Calculated properties

## hexagonal CaPd4In6 (P-6m2)
r²SCAN results
ħω_p: 5.27 eV
root mean square (RMS) electron velocity on the Fermi surface: 8.07 ×10⁵ m/s
interconnect figure of merit ρλ: 15.2 ×10⁻¹⁶ Ω m²
min. plasma freq.: 4.37 eV
maximum Drude plasma frequency: 6.72 eV
resistivity–mean free path product along the best axis: 10.2 ×10⁻¹⁶ Ω m²

## Sr2Pt3AuSi4 (P-4m2)
r²SCAN results
DOS(EF): 0.38 per eV per atom

## monoclinic AgCdInSe3 (Cm)
r²SCAN+SOC results
r2SCAN gap with SOC: 0.20 eV

## monoclinic GaAl2(PO4)3 (C2)
r²SCAN results
band gap pressure coefficient: 76.8 meV/GPa
calculated bandgap volume deformation potential αV: -2.77 eV
calculated direct band gap deformation potential ∂Eg,dir/∂ln V: -2.98 eV
bulk modulus −V(∂P/∂V): 36.0 GPa

## triclinic CH2N6O2 (P-1)
r²SCAN+rVV10 results
band gap pressure coefficient: -37.7 meV/GPa
calculated bandgap volume deformation potential αV: 0.56 eV
calculated direct band gap deformation potential ∂Eg,dir/∂ln V: 0.38 eV
bulk modulus −V(∂P/∂V): 14.9 GPa

## monoclinic Ca2TiTaN4 (P2/m)
r²SCAN results
elastic constant C44: 148 GPa
elastic constant C55: 146 GPa
elastic constant C66: 153 GPa
elastic constant C15: -12.6 GPa
elastic constant C25: 12.4 GPa
elastic constant C35: -0.4 GPa

## BaPt5 (P6/mmm)
r²SCAN results
cell volume per atom: 19 Å3/atom

## trigonal Sr3Ti2VO8 (P-3m1)
HSE results
magnitude of the largest V magnetic moment within atomic spheres: 2.12 Bohr magnetons